trigonal BaPBiO6 (P312) by r²SCAN0+SOC -> mean atomic volume 14.3 A^3/atom
orthorhombic Sn2Ge4SiC (Fmm2) by HSE06 -> mean atomic volume 21.8 A^3/atom